ωB97M-V//PBE0-D3(BJ) gives the gas-phase reaction GeH3(NH2) → GeH2 + NH3 (remark: not checked against measurements) a H_TS − H_reactants at 298 K, single step of 238.3 kJ/mol, an activation Gibbs energy ΔG‡ at 298 K and 1 bar for a single step of 237 kJ/mol, an activation Gibbs energy ΔG‡ at 500 K and 1 bar for a single step of 237 kJ/mol and an activation Gibbs energy ΔG‡ at 700 K and 1 bar for a single step of 237 kJ/mol.

RPBE//r²SCAN+rVV10 predicts that MoF6 adsorbed on TiN(111) surface with 1 ML of F at the lattice positions of the next N layer (simulation cell cross-section 0.93 nm²) (remark: not checked against measurements; includes a rearrangement of the surface) has a ΔE_ads for the molecularly adsorbed state (negative = stable) of -1.25 eV.

DFT (r2SCAN) predicts that the (11-21) twin–matrix interface in MoP (structure type WC) (remark: not checked against measurements) has a γ_GB of 1.093 J m-2 and a V_xs/A of 0.07 Å.

r²SCAN-D4/SMD//B3LYP-D4 with no outer waters gives the aqueous conversion of [AsO2(HO2)2]⁻ (distorted tetrahedral, singlet, ligand bound by 2 O, protonated at O ×2) to [As(HO2)2(OH)4]⁻ (octahedral, singlet, ligand bound by 2 O, protonated at O ×2) (balanced by liquid water; ligand, in any protonation state: peroxide) (remark: not checked against measurements) a standard Gibbs energy change at 25 °C of -2.3 kJ/mol.

RPBE//r²SCAN+rVV10 predicts that the reaction Co(CH3COO)* + CH3COOH(g) → Co(CH3COO)2* + 0.5 H2(g) at the added Co atom (originally bonded to 3 Co) on Co(0001) slab with an adatom (1.31 nm^2 surface supercell) (remark: not checked against measurements) has a reaction energy of the ligand's uptake of -0.19 eV.

r²SCAN+rVV10//rev-vdW-DF2 gives C–O bond scission in CO* to give C* + O* on Ru(10-15) at a precoverage of 14.8 O nm⁻² (cell cross-section 1.35 nm^2) (remark: the same calculation in rev-vdW-DF2 missed its lab check on clean surfaces' barriers; the surface itself rearranges; the layer rearranges into a higher form than its reference, and a lower one may exist; the barrier may be too high, as the path starts above the reactants' lowest state; the search may have missed a lower arrangement of the layer) a reverse barrier referenced to the products adsorbed separately of 0.91 eV.

PBE0-D3(BJ)//ωB97X-D3(BJ) predicts that the gas-phase dissociative electron attachment e⁻ + InCl3(PH3) → InCl2(PH3)⁻ + Cl (remark: not checked against measurements) has a 0 K thermochemical limit for the reaction of 0.95 eV.

r²SCAN+rVV10//rev-vdW-DF2 gives the reaction TiBr4* + SiCl3* → TiBr3* + SiBrCl3* on Si/Ti-terminated C54-TiSi2(131) (axes a < b < c) (remark: this method puts whole depositions too far uphill) an energy change of the surface reaction, each species adsorbed on its own of 1.58 eV.

scalar-relativistic PBE0 gives the helium–lead neutral-atom pair in isolation (lowest electronic state found, relative to the separated-atom limit) (remark: not checked against measurements) an interaction energy at a separation of 0.35 Å of 764.1 eV, an interaction energy at a separation of 0.4 Å of 542.0 eV, an interaction energy at a separation of 0.45 Å of 393.0 eV and an interaction energy at a separation of 0.5 Å of 291.1 eV.

ωB97M-V/C-PCM//B3LYP-D4 gives the oxidation of the germanium model compound GeH(GeH3)F–GeH3 at its Ge–Ge bond with AcOOH in water (3 additional explicit water molecules, 1 M etchant, stepwise oxidation) (remark: this method missed its lab check) a reactant-complex free energy at 25 °C, referenced to the free reactants of 41.8 kJ/mol, a ΔG_IM relative to the sum of the isolated reactants (adduct intermediate, T = 25 °C) of 69.0 kJ/mol, a ΔG(TS2) vs. separated reactants (Ge–O forming, Ge–Ge and O–O breaking, 25 °C) of 139.0 kJ/mol and a free energy of the product complex with respect to the isolated reactants at 25 °C of -335.1 kJ/mol.

RPBE//r²SCAN+rVV10 gives the reaction N-H* + Hf(NMe2)4 → N-Hf(NMe2)3* + HNMe2 (first ligand exchange) on β-Si3N4(10-10) terminated with 4.5 NH2 and 4.5 NH groups per nm² (periodic surface cell, 1.32 nm²) (remark: r2SCAN+rVV10 missed its lab check on barriers) a forward reaction barrier from the adsorbed state of 0.34 eV, a saddle-point energy relative to the separated reactants of 1.40 eV, a backward barrier from the adsorbed products of 0.74 eV and an overall activation energy, largest rise from any state to a later one, with desorption included of 1.40 eV.

DFT (LDA) predicts that HfO2:Yb (Pca2₁, 6.25% cation-site substitution, 1.56% of O sites vacant for charge balance) (fully relaxed, one Hf30Yb2O63 special quasirandom structure (SQS), single-domain, x_1 along the long axis and x_3 along P, with P referenced to fluorite) (remark: not checked against measurements) has a piezoelectric coefficient d33 of -2.5 pm/V, a piezoelectric coefficient d31 of -0.9 pm/V, a piezoelectric coefficient d32 of -2.0 pm/V, a piezoelectric coefficient d15 of -1.2 pm/V, a piezoelectric coefficient d24 of 7.6 pm/V and a clamped-film piezoelectric coefficient d33,f along c of -3.45 pm/V.